Simulation summary

Calculations on the gas-phase ligand exchange Ru(C2H5)Cp(CO)2 + SiH2I2 → RuCpI(CO)2 + SiH2ICH2CH3 with ωB97X-D3(BJ) yield a r(Ru–I) for the bond formed in the first product of 2.65 angstrom, a Mayer bond order of the new Ru-I bond in the first product of 0.92, a Hirshfeld charge of Ru in the first product of 0.29 e, a new Si–C bond length in the second product of 1.86 angstrom, a BO_Mayer(Si–C) of the new bond in product 2 of 1.09 and a Hirshfeld charge at the Si center of the second product of 0.30 e.